| Crystal | Symmetry | Case | Functional | Remark | Result |
|---|---|---|---|---|---|
| gas-phase TiBr4 + In(CH3)3 ligand-exchange product complex before dissociation into Ti(CH3)Br3 and In(CH3)2Br | - | singlet | ωB97X-D3(BJ) | - | Ti–Br distance (bond broken in the reaction) 2.61 Å; Mayer bond order of the reaction's scissile Ti–Br bond 0.65; In–C distance (bond broken in the reaction) 4.28 Å; Mayer bond order of the reaction's scissile In–C bond 0.00; Ti–C distance (bond formed in the reaction) 2.02 Å; Mayer bond order for the titanium–carbon bond established in the course of the reaction 1.24 |
| RuAl | Pm-3m | C-C pair (interstitial C), CsCl type structure, 108-site supercell, 5.24 Å apart, sharing no host neighbours, each C beside 2 Al and 4 Ru | RPBE on rescaled r2SCAN geometries | not checked against measurements | binding energy (positive for attraction) -0.039 eV |
| bare W(110) surface | - | ordered monolayer of the carboxylic acid C13H23F3O2 (R-COOH → RCOO* + ½ H2, R = 12,12,12-trifluorododecyl), 4.72 molecules per nm², 1 per cell | optB88-vdW on rev-vdW-DF2 geometries | not checked against measurements; a carboxylate has bent over, and binds through its carbon too | energy change per molecule on reaction of the gas with the uncoated surface (negative if energy is released) -3.63 eV |
| monolayer WS2 on a polar monolayer of α-In2Se3 | - | √7×√7 on 2×2 cells, rotated by 19°, the polar layer strained to fit, the polar layer's dipole towards WS2, which lies on its fourfold side | r2SCAN+rVV10 | not checked against measurements | conduction band discontinuity, Ec(WS2) − Ec(polar layer) 0.552 eV; conduction-band minimum (CBM) energy of WS2, with the vacuum level below the polar layer set to zero -5.260 eV |
| α-cristobalite SiO2(101) slab with single (Q3) silanols at a coverage of 4.9 nm⁻² | - | N atom (in C3H11AlNO3; bonded to 3 C and Al) of the adsorbed product of the step O-AlH2(NMe3)* + O3 → O-AlH(NMe3)(OOOH)* (earlier: AlH3(NMe3) binds at O-H and loses H as H2), coverage 0.61 per nm² | r2SCAN ΔSCF on r2SCAN+rVV10 geometries | its lab check passed, but had no case like this; the product may have lower forms | N 1s core ionization energy (relative to the vacuum level of the surface with no adsorbate, calibrated using one experimental peak) 406.93 eV |
| underdense amorphous InGaZnO4 of density 4.75 g/cm³ | - | Zn atom (bonded to 4 O; 3.60 Å from the defect) at an O vacancy (charge +2; the missing O was bonded to 3 In and 1 Ga; nearest metals In at 2.0 Å, In at 2.2 Å, Ga at 2.4 Å, In at 2.8 Å and Zn at 3.6 Å) | LAK on r2SCAN geometries | such values missed their lab check; a learned potential made the glass; includes a lasting rearrangement of the glass | ⁶⁷Zn C_Q -16.9 MHz |
| elementary step CH3CH2OH* → CH3CH2O* + H* on the Ru(0001) surface precovered by 3.1 Me-amd nm⁻² | - | 1.59 nm² cell, Me-amd: N,N'-dimethylacetamidinate | harmonic transition-state theory on optB88-vdW//rev-vdW-DF2 | the same calculation in rev-vdW-DF2 missed its lab check on clean surfaces' barriers | 200 °C forward rate constant, log10(k/s⁻¹) 5.6; 300 °C forward rate constant, log10(k/s⁻¹) 6.7; 400 °C forward rate constant, log10(k/s⁻¹) 7.5; log10 of the reverse reaction rate per site in s⁻¹ at unit coverages and 300 °C 4.9 |
| bilayer GaS (parallel, AbbA BccB stacking) | - | under a vertical pressure of 4 GPa, sites lettered from the bottom, anions in capitals | rev-vdW-DF2 | not checked against measurements | theoretical band-gap energy 1.79 eV |
| zinc-blende Si0.5Ge0.5 | F-43m | vacancy on the Si sublattice complexed with an interstitial H atom, an ordered alloy, net spin 0 μB at charge +1 and 1 μB at charge 0 | DFT-r2SCAN | one charge would lose its carrier to a band; such energies were too low in their lab check | photon energy of vertical emission on electron capture at charge +1, if radiative 0.73 eV |
| ordered Hf0.5Zr0.5O2 | Pc | Hf-site Sc complexed with Hf-site Si, polar orthorhombic phase, Hf and Zr in alternate (001) planes, charge 0, spin 1/2, about C1 symmetry, nucleus: O with 1 Si at 1.76 Å, 1 Zr at 2.50 Å and 1 Sc at 2.80 Å, with the most spin | DFT-HSE06 | a lower, rearranged state exists | smallest-magnitude principal value of the ¹⁷O hyperfine tensor 64.1 MHz; intermediate-magnitude principal value of the ¹⁷O hyperfine tensor 64.7 MHz; largest-magnitude principal value of the ¹⁷O hyperfine tensor -278 MHz; core contribution to the ¹⁷O Fermi contact term 97.9 MHz |
| amorphous Ga-Zn oxide (Ga:Zn = 5:1) | - | Zn atom (neighbours O at 1.89, 2.09 and 2.11 Å; H at 1.67 Å; nearest metal Ga at 2.70 Å; 1.67 Å from the defect) at an O vacancy holding one H (charge -1; as H on metal; the missing O was bonded to 2 Ga and 1 Zn; nearest metals Ga at 1.4 Å, Ga at 1.8 Å, Zn at 2.8 Å, Ga at 3.2 Å and Ga at 3.3 Å) | HSE06 ΔSCF on r2SCAN geometries | not checked against measurements; a learned potential made the glass; metals trap two of the electrons; without the cell's charged background, about 0.2 eV higher per unit of positive charge | Zn 2p binding energy relative to the average for zinc in the defect-free film 0.18 eV |
| clean Pt(111) surface | - | C atom (in C12H9Co2O6; bonded to O and Co; one of 2 alike) of reacted dicobalt hexacarbonyl tert-butylacetylene (split into C12H9Co2O6 (on Pt) and H (on Pt)), coverage 0.94 per nm² | PBEsol ΔSCF on r2SCAN+rVV10 geometries | not checked against measurements; other products may be lower | core-level C 1s binding-energy shift (relative to C bonded to O and Co in gaseous CCTBA, a mean over 6 such atoms, after adding the adsorbate-free surface's work function) -1.38 eV |
| diamond cubic Si | - | Te–vacancy pair, in its lowest form at each charge | DFT-HSE06 | the spin is unsure | lowest eigenvalue of the elastic dipole tensor in charge state 0 (positive for lattice expansion) -4.5 eV; intermediate principal elastic dipole component, charge 0 (sign convention: positive = expansive) -4.5 eV; elastic dipole tensor, max. principal value (q = 0, > 0 for expansion) 1.5 eV |
| homogeneous gas-phase protolytic reaction between SiH2I2 and CH3SH producing SiHI2SCH3 and H2 | - | - | transition-state theory with Eckart tunneling on PBE0-D3(BJ)//ωB97X-D3(BJ) | the same calculation in ωB97M-V missed its lab check on rates | log10(k∞/cm³ molecule⁻¹ s⁻¹) at 100 °C -34.2; log10(k∞/cm³ molecule⁻¹ s⁻¹) at 200 °C -30.2; log10(k∞/cm³ molecule⁻¹ s⁻¹) at 300 °C -27.5; log10(k∞/cm³ molecule⁻¹ s⁻¹) at 400 °C -25.5 |
| amorphous 3:1:1 indium-gallium-zinc oxide | - | O atom (bonded to 3 In; 2.59 Å from the defect) at interstitial H (charge +1; as a hydroxyl; nearest metals In at 2.5 Å, Ga at 2.6 Å, In at 2.7 Å, In at 2.7 Å and In at 2.7 Å) | DFT-r2SCAN | such values missed their lab check; a learned potential made the glass | ¹⁷O NMR quadrupolar coupling parameter C_Q 6.60 MHz; quadrupole asymmetry parameter η 0.20 |
| amorphous 10:1:1 indium-gallium-zinc oxide | - | In atom (bonded to 5 O; 3.70 Å from the defect) at an O vacancy holding one H (charge -1; as H on metal; the missing O was bonded to 4 In; nearest metals In at 2.0 Å, In at 2.0 Å, In at 2.5 Å, In at 2.5 Å and Zn at 3.4 Å) | LAK on r2SCAN geometries | such values missed their lab check, which had only other elements; a learned potential made the glass; it may ionize in a larger cell; metals trap two of the electrons, and in HSE06 such forms are almost never as stable as charge +1 | ¹¹⁵In quadrupolar coupling constant C_Q 146 MHz |
| gas-phase ligand exchange Ni(acac)2 + SiH3N(CH3)2 → Ni(N(CH3)2)(acac) + SiH3OC(CH3)(CHC(CH3)(O)) | - | acac: acetylacetonate | ωB97M-V//ωB97X-D3(BJ) | not checked against measurements; a ground state's spin is unsure; a far lower saddle may exist | relative enthalpy of the triplet transition state for step 1 of 2 at 298 K (separated reactants = 0) 38.5 kJ mol⁻¹ |
| amorphous In-Ga oxide (In:Ga = 2:1) | - | O atom (bonded to 2 In and 1 Ga; to 3 In and 1 Ga without the defect; 2.52 Å from the defect) at an O vacancy (charge +2; the missing O was bonded to 3 In; nearest metals In at 2.3 Å, In at 2.6 Å, Ga at 2.9 Å, In at 3.3 Å and Ga at 3.4 Å) | DFT-r2SCAN | not checked against measurements; a learned potential made the glass; without the cell's charged background, about 0.2 eV higher per unit of positive charge; with the core hole its sign may differ | initial-state ΔBE(O 1s) vs. the O mean in the defect-free film -0.14 eV; initial-state contribution to the O 1s binding energy shift, referenced to the same atom with no defect present -0.16 eV |
| Co | Fm-3m | densely packed, square-faceted A step on the (111) facet, unreconstructed, one layer high, from the vicinal (223) surface with terraces 9.9 Å wide, for the Co atom with 7 neighbours within 2.94 Å | DFT-PBEsol | - | z − z_bulk (z along the outward normal of the vicinal surface) -0.11 Å; mean bond-length relaxation (d − d_bulk)/d_bulk -2.0 %; centre of gravity of the occupied d states referenced to the Fermi energy -2.03 eV; local magnetic moment 1.82 Bohr magnetons |
| O_i in the interface region of Al2O3 on As-terminated In0.5Ga0.5As(001) | - | 0.2 Å into the In0.5Ga0.5As from interface 1, the upper As-terminated (001) face of In0.5Ga0.5As against Al2O3, bonded to 1 Al + 1 As at charge +2, bonded to 1 Al + 1 As at charge 0, Fermi level at the VBM of In0.5Ga0.5As, against O2 molecules | DFT-r2SCAN | one site in one model; not checked against measurements | ΔEf, charge state +2 -2.15 eV |
| dissociative electron attachment to gas-phase Ru(CO)3(NH3) producing Ru(CO)3⁻ and NH3 | - | - | CCSD(T)//ωB97X-D3(BJ) | not checked against measurements; some of this molecule's thresholds have a large triples correction | 0 K thermochemical limit for the reaction -0.29 eV |
| amorphous ternary oxide containing gallium and zinc in a mole ratio of 1 to 1 | - | Zn atom (with a share of the trapped electrons; neighbours O at 1.95, 2.07 and 2.10 Å; nearest metal Ga at 2.43 Å; 1.54 Å from the defect) at an O vacancy (charge 0; the missing O was bonded to 1 Ga and 2 Zn; nearest metals Ga at 1.4 Å, Zn at 1.5 Å, Zn at 1.8 Å, Ga at 3.3 Å and Ga at 3.4 Å) | HSE06 on r2SCAN geometries | such values missed their lab check; a learned potential made the glass | ⁶⁷Zn C_Q -25.7 MHz; quadrupole asymmetry parameter η 0.53 |
| OH on Se's site in free-standing monolayer WSe2 (2H) under 2% biaxial compression | - | - | dielectric-dependent range-separated hybrid r2SCAN | such values missed their lab check | transition level ε(1+/0) measured from the VBM 1.65 eV; transition level ε(1+/0) measured down from the CBM 1.02 eV; charge-state transition energy E(+1/0) on the absolute vacuum scale -4.05 eV; transition level ε(0/1-) measured from the VBM 2.19 eV; transition level ε(0/1-) measured down from the CBM 0.48 eV; charge-state transition energy E(0/-1) on the absolute vacuum scale -3.51 eV |
| P on Si's site near the interface of SiO2 on Si(001) (model 3) | - | 1.5 Å into the amorphous SiO2 from interface 2, at a site bonded to 4 O | DFT-HSE06 | one site in one model | M_tot (spin) for charge state +1 0.00 Bohr magnetons; P–O bond length, the shortest bond of the P atom, in charge state +1 1.522 Å; atomic charge of P in the intrinsic atomic orbital basis, charge state +1 2.24 e |
| a single Cu adatom on Al(111) with Ni in a quarter of its top layer | - | - | transition-state theory on PBEsol | not checked against measurements; a lower route may have been missed; the adatom is metastable, as it's lower once it enters or rearranges the surface; the clean slab's structure differs between functionals; the added element's arrangement is assumed; the prefactor is assumed, and may be tenfold off | exchange rate per path with a surface atom at 25 °C 5.4e-09 s⁻¹; exchange rate per path with a surface atom at 100 °C 0.00012 s⁻¹; exchange rate per path with a surface atom at 250 °C 11 s⁻¹; exchange rate per path with a surface atom at 400 °C 6600 s⁻¹ |
| amorphous 4:1:1 indium-gallium-zinc oxide | - | O atom (bonded to 4 In; 3.11 Å from the defect) at an O vacancy (charge +2; the missing O was bonded to 4 In; nearest metals In at 2.2 Å, In at 2.5 Å, In at 2.5 Å, In at 2.6 Å and In at 3.1 Å) | DFT-r2SCAN | not checked against measurements; a learned potential made the glass; without the cell's charged background, about 0.2 eV higher per unit of positive charge; with the core hole its sign may differ | initial-state ΔBE(O 1s) vs. the O mean in the defect-free film 0.59 eV; initial-state contribution to the O 1s binding energy shift, referenced to the same atom with no defect present 0.38 eV |
| amorphous MgAl2O4 | - | one triplet O2 molecule | transition-state theory on PBE0-D3(BJ) on r2SCAN+rVV10 geometries | not checked against measurements; a learned potential made the glass; the search can miss sites where the gas takes an electron or reacts; for the intact gas, which may also react with the glass; uncertain by an order of magnitude or more; a real film may be far more permeable; in some cells the gas is partly an ion, which semilocal DFT favours, or some of the gas's spin passes to the glass, or one of the path's saddles is unconfirmed, so the barrier may be too low, or a lower path may be missing, or what the saddle joins is unconfirmed, or another electronic state may be lower, or the top is approximate, as no saddle converged, or the gas reacts beyond the saddle, or the barrier is only a lower bound for its path | common logarithm of the infinite-dilution permeability in mol m⁻¹ s⁻¹ Pa⁻¹ at T = 25 °C (median of 5 supercells) -77.8; common logarithm of the infinite-dilution permeability in mol m⁻¹ s⁻¹ Pa⁻¹ at T = 200 °C (median of 5 supercells) -54.8; common logarithm of the infinite-dilution permeability in mol m⁻¹ s⁻¹ Pa⁻¹ at T = 400 °C (median of 5 supercells) -43.1 |
| BiSbTe3 | P2/m | Bi-site Ni, an ordered alloy | DFT-HSE06 | an unsure finite-size correction; spin-orbit coupling matters here, and is left out; less sure for a partly filled d or f shell; a charge may not be stable; this method missed its lab check | transition level ε(1-/2-) measured from the VBM 0.57 eV; transition level ε(1-/2-) measured down from the CBM 0.06 eV |
| Br-covered Pd(111) (3.8 Br atoms per nm² on the terrace) | - | etch step *PdBr + *Br → PdBr2(g) (the Pd is an adatom, and takes Br from the terrace), 1.05 nm² cell | r2SCAN+rVV10 | not checked against measurements; r2SCAN+rVV10's magnetism here may be an artefact | ΔE_rxn before desorption of the products -0.40 eV; energy change to the adsorbed product in its lowest-energy binding mode found -0.53 eV |
| AlSb | F-43m | (110) face, 19.7 Å slab, relaxed in the 1×1 cell, cut between atomic planes 2.18 Å apart, with Al and Sb outermost on both sides, for the Sb atom 2.46 Å below the outermost atom | DFT-r2SCAN | - | atomic displacement along the outward surface normal from the bulk-truncated position -0.03 Å; displacement parallel to the surface from the ideal bulk site 0.03 Å; q_Bader -1.74 e; minimum Sb-Al distance 2.637 Å |
| Ge on Ga's site with added H near the interface of Al2O3 on GaN(0001) | - | 3.5 Å into the GaN from interface 1, the Ga face, (0001), of GaN against Al2O3 | DFT-HSE06 | one site in one model | M_tot (spin) for charge state 0 0.00 Bohr magnetons |
| Ga2O3 in the amorphous phase | - | O atom (bonded to 3 Ga at 1.83 to 2.16 Å), defect-free, quenched sample 5 | r2SCAN with semicore states | such values missed their lab check; a learned potential made the glass | ¹⁷O NMR quadrupolar coupling parameter C_Q 6.10 MHz |